{"compound": "otherwise hydrogen-covered germanium (110) face", "system": "band of the antisymmetric Ge-H stretch of GeH3 bonded to Ge (2 modes per cell) at the reacting site before the step GeH3* → GeH* + H2(g) (at two bonded surface atoms (Ge-GeH3 and Ge-H)), 1.4 nm² cell", "method": "PBEsol", "remark": "not checked against measurements", "out-of-plane IR intensity per cell [km/mol]": 1.7}
{"compound": "hydroxylated α-Al2O3(0001) (15.3 bridging OH/nm²)", "system": "C atom (in C2H6Al; bonded to 3 H and Al; one of 2 alike) of the adsorbed product of the step O-SiMe3* + AlMe3 → O-AlMe2* + SiMe4 (earlier: SiMe3(NMe2) binds at O-H and loses NMe2 as HNMe2), coverage 0.73 per nm²", "method": "HSE06 ΔSCF on r2SCAN+rVV10 geometries", "remark": "not checked against measurements; the product may have lower forms", "C 1s binding energy shift relative to C bonded to 3 H and Al in gas-phase trimethylaluminum [eV]": -1.85}
{"compound": "SiC", "space_group": "P63mc", "system": "recoiling Si atom, 4H polytype, on one of the polytype's inequivalent sites, bonded to 4 C, 192-atom cell at 0 K, kicked about 3° off [10-10], 17° from pointing at a bonded neighbour, on a line that passes 0.5 Å from the C atom 1.8 Å ahead, one trajectory after a recoil of 24.8 eV", "method": "r2SCAN molecular dynamics", "distance between the recoiling atom and its original site 36.67 fs into the recoil [Å]": 1.59, "distance between the recoiling atom and its original site 56.3 fs into the recoil [Å]": 1.47, "distance between the recoiling atom and its original site 81.55 fs into the recoil [Å]": 0.78, "distance between the recoiling atom and its original site 124.29 fs into the recoil [Å]": 0.33, "distance between the recoiling atom and its original site 183.89 fs into the recoil [Å]": 0.33, "distance between the recoiling atom and its original site 275.17 fs into the recoil [Å]": 0.28}
{"compound": "gas-phase reaction cyclo[CH(SiI3)CHCHCHCH] → cyclo[C(SiI2)CHCHCHCH] + HI", "method": "RPBE//PBE0-D3(BJ)", "remark": "not checked against measurements", "reaction enthalpy at 298 K [kJ/mol]": 199.1}
{"compound": "wz-Al0.75Sc0.25N:Mg,Hf with 4.17% Mg and 4.17% Hf as percentages of all cation sites", "system": "stress-free, one quasi-random Al32Sc12Hf2Mg2N48 cell", "method": "PBEsol", "remark": "not checked against measurements", "a lattice parameter [Å]": 3.261, "unit-cell edge c [Å]": 4.990}
{"compound": "amorphous SiO2 with 4.1 OH per nm²", "system": "reaction O-H* + CCTBA → O-Co2(CO)6(C6H10·H)* (CCTBA = dicobalt hexacarbonyl tert-butylacetylene), 1.45 nm² cell", "method": "r2SCAN+rVV10", "remark": "one patch of a glass that a learned potential made; the reference surface relaxed to a lower form; the slab has a lower form", "dTS(H–C) of the bond formed in the reaction [Å]": 1.13, "dTS(Co–O) of the bond formed in the reaction [Å]": 2.93, "dTS(O–H) of the bond cleaved in the reaction [Å]": 1.90, "lower limit of the transition-state imaginary frequency [cm-1]": 76}
{"compound": "InGaZnO4 (amorphous, low density, 4.75 g/cm³)", "system": "O atom (bonded to 2 In, 1 Ga and 1 Zn; 3.60 Å from the defect) at interstitial H (charge +1; as a hydroxyl; nearest metals Zn at 2.5 Å, Ga at 2.6 Å, Zn at 2.6 Å, In at 2.6 Å and In at 2.8 Å)", "method": "r2SCAN", "remark": "such values missed their lab check; a learned potential made the glass", "nuclear quadrupole coupling constant C_Q of ¹⁷O [MHz]": -2.00, "ηQ": 0.76}
{"compound": "LuPt", "space_group": "Pnma", "system": "r2SCAN structure, axes b < c < a", "method": "LAK", "mean Fermi velocity vF [×10⁵ m/s]": 5.71}
{"compound": "amorphous mixed oxide of indium, gallium and zinc in the atomic proportions 4:2:3", "system": "O atom (bonded to 3 In and 1 Zn at 2.08 to 2.35 Å), defect-free, quenched sample 2", "method": "r2SCAN", "remark": "such values missed their lab check; a learned potential made the glass", "nuclear quadrupole coupling constant C_Q of ¹⁷O [MHz]": 3.98, "ηQ": 0.59}
{"compound": "amorphous In-Ga-Zn oxide (In:Ga:Zn = 5:1:3)", "system": "O atom (neighbours Zn at 1.95 Å (which has 4 O), Ga at 2.06 Å (5 O), In at 2.10 Å (5 O), In at 2.34 Å (6 O)), defect-free, quenched sample 4, 1 eV broadening, energy scale calibrated to ZnO's measured peak", "method": "r2SCAN with a full core hole", "remark": "such values missed their lab check; a learned potential made the glass", "O K-edge absorption threshold (taken at a cross-section of 0.25 Mb) [eV]": 531.86, "center of gravity of the O K-edge absorption from 528 to 548 eV [eV]": 538.46, "photon energy of the 1st of 3 absorption maxima at the oxygen K edge [eV]": 534.4, "O K-edge photoabsorption peak location (no. 2 of 3) [eV]": 538.4, "hν at O K-edge XAS peak 3 of 3 [eV]": 544.3}
{"compound": "amorphous In-Ga-Zn oxide (In:Ga:Zn = 3:2:1)", "system": "In atom (neighbours O at 2.10, 2.16, 2.17, 2.19 and 2.22 Å; nearest metal Zn at 2.94 Å; 4.79 Å from the defect) at an O vacancy (charge +1; the missing O was bonded to 3 In and 1 Ga; nearest metals In at 1.6 Å, Ga at 2.0 Å, In at 2.5 Å, In at 2.7 Å and Zn at 3.3 Å)", "method": "r2SCAN", "remark": "a learned potential made the glass; it may ionize in a larger cell; this form is never the stable one in HSE06", "s-orbital spin population in the atom's PAW sphere [electrons]": 0.009, "p spin population ρp inside the atom's PAW sphere [electrons]": 0.001, "d-projected spin population within the atomic PAW sphere [electrons]": 0.000}
{"compound": "amorphous In-Ga-Zn oxide (In:Ga:Zn = 1:1:4)", "system": "In atom (neighbours O at 2.09, 2.13, 2.13, 2.14 and 2.18 Å; nearest metal Zn at 3.02 Å; 2.79 Å from the defect) at interstitial H (charge 0; as H on metal; nearest metals Zn at 1.7 Å, In at 2.0 Å, Zn at 2.7 Å, In at 2.8 Å and Zn at 3.2 Å)", "method": "HSE06 on r2SCAN geometries", "remark": "a learned potential made the glass; the structure isn't a minimum in HSE06; this form is never the stable one in HSE06", "s-orbital spin population in the atom's PAW sphere [electrons]": -0.002, "p spin population ρp inside the atom's PAW sphere [electrons]": -0.003, "d-projected spin population within the atomic PAW sphere [electrons]": -0.001}
{"compound": "HfSiO4 (hafnium silicate)", "space_group": "I41/amd, tetragonal", "system": "B(Si) defect, charge +1, spin 1, about C2v symmetry, nucleus: Hf with 8 O at 2.07 to 2.46 Å, 2.46 Å from the atom with the most spin", "method": "HSE06", "remark": "a lower, rearranged state exists; the isotropic part lacks core polarization", "isotropic component of the ¹⁷⁷Hf hyperfine tensor [MHz]": -8.69, "dipolar ¹⁷⁷Hf hyperfine coupling constant T (A∥ = a_iso + 2T) [MHz]": -0.27}
{"compound": "gaseous SEt", "method": "PBE0-D3(BJ)", "molecular dipole [D]": 1.82, "E(HOMO) [eV]": -6.60, "calculated HOMO-LUMO energy gap [eV]": 2.87, "E_ZPVE [kJ/mol]": 169.8, "molar entropy under standard conditions of pressure, 298 K [J/(mol K)]": 283, "harmonic frequency of the strongest IR band [cm-1]": 3049}
{"compound": "CH3C(CH2)CH3 adsorbed on Rh(111)", "method": "optB88-vdW//rev-vdW-DF2", "remark": "the same calculation in rev-vdW-DF2 missed its lab check on binding energies", "G_ads (harmonic), 10 Pa, 200 °C [eV]": 0.02, "G_ads (harmonic), 10 Pa, 300 °C [eV]": 0.29, "G_ads (harmonic), 10 Pa, 400 °C [eV]": 0.55}
{"compound": "a-Si2N2O (NH2: 1.7 nm⁻², OH: 3.4 nm⁻², NH: 3.4 nm⁻²)", "system": "reaction O-H* + Ru(tmm)(CO)3 → O-Ru(CO)3(tmm·H)* (Ru(tmm)(CO)3 = tricarbonyl(trimethylenemethane)ruthenium), 1.18 nm² cell, gas at 10 Pa", "method": "transition-state theory on rev-vdW-DF2//r2SCAN+rVV10", "remark": "this method missed its lab check on sticking probabilities; its edge-sharing tetrahedra may be unusually reactive; one patch of a glass that a learned potential made; the product can fall back, so it assumes a further step that takes 1 s; the slab has a lower form", "log₁₀ of the net reaction rate per surface site (s⁻¹) at 150 °C, side reactions ignored": -10.8, "log₁₀ of the net reaction rate per surface site (s⁻¹) at 250 °C, side reactions ignored": -11.4, "log₁₀ of the net reaction rate per surface site (s⁻¹) at 350 °C, side reactions ignored": -11.8, "log₁₀ of the net reaction rate per surface site (s⁻¹) at 450 °C, side reactions ignored": -12.1}
{"compound": "atomic H on the Si-terminated WSi2(112) surface (tetragonal phase)", "method": "r2SCAN+rVV10//rev-vdW-DF2", "remark": "the same calculation in rev-vdW-DF2 missed its lab check", "formation energy relative to H2(g) [eV]": -0.68}
{"compound": "gas-phase dissociative electron attachment e⁻ + MeCpH → C6H7⁻ (SMILES [CH2]C1=CC=CC1) + H", "system": "parent molecule: 1-methylcyclopentadiene", "method": "ωB97M-V//ωB97X-D3(BJ)", "remark": "not checked against measurements", "thermochemical threshold Eth(0 K) [eV]": 2.93}
{"compound": "reaction Ir(EtCp)* + H* → Ir* + EtCpH* on Si-terminated IrSi(011) (axes b < a < c)", "system": "EtCpH: 1-ethylcyclopentadiene", "method": "rev-vdW-DF2", "remark": "the saddle is only one stage's, and another may be higher; a much lower path may exist; DFT didn't follow the whole path", "Ir-C bond length in the transition state (breaking bond) [Å]": 2.09, "length of the forming C-H bond in the transition state [Å]": 1.44, "ν_imag of the transition state (magnitude, slab frozen) [cm-1]": 912, "net Bader charge of the adsorbate at the transition state [e]": -0.67, "zero-point vibrational energy correction to the forward reaction barrier [eV]": -0.12}
{"compound": "reaction Si(CH3)3(N(C(CH3)(NCH3))(CH3))* → Si(CH3)2(N(C(CH3)(NCH3))(CH3))* + CH3* on Cu(111)", "method": "rev-vdW-DF2", "remark": "this method missed its lab check", "forward activation barrier from the adsorbed reactant [eV]": 1.56, "apparent activation barrier, referenced to the gas-phase reactant [eV]": 0.59}
{"compound": "gas-phase reaction Ta(OEt)5 + H2S → Ta(OEt)4(SH) + EtOH", "method": "CCSD(T)//PBE0-D3(BJ)", "remark": "not checked against measurements", "reaction enthalpy at 298 K [kJ/mol]": 24.6}
{"compound": "gaseous TaO2I", "system": "name: iododioxotantalum", "method": "ωB97M-V without VV10//ωB97X-D3(BJ)", "remark": "not checked against measurements", "mean electronic polarisability at zero frequency [Å^3]": 11.4}
{"compound": "gas-phase reaction Rh(allyl)(CO)2 → Rh(allyl)(CO) + CO", "method": "a collision-limit estimate on PBE0-D3(BJ)", "remark": "not checked against measurements", "upper-limit estimate of log10(k∞ / s⁻¹) at T = 200 °C": -3.8, "upper-limit estimate of log10(k∞ / s⁻¹) at T = 300 °C": 0.0, "upper-limit estimate of log10(k∞ / s⁻¹) at T = 400 °C": 2.7}
{"compound": "acetylacetone (enol) adsorbed on hydroxylated monoclinic ZrO2(-111), with 4.5 bridging OH per nm²", "system": "coverage 0.75 per nm², reacted: split into C5H7O2 (on Zr) and H (on O), 1 O-H bond opened", "method": "RPBE-D3//r2SCAN+rVV10", "remark": "not checked against measurements; other products may be lower", "E_ads for reactive adsorption from the gas phase (negative if exothermic) [eV]": -1.32}